Task: estimate the HSE06 result for orthorhombic BeMgH₄ (Cmcm, No. 63).
Answer: calculated band-gap energy 4.10 eV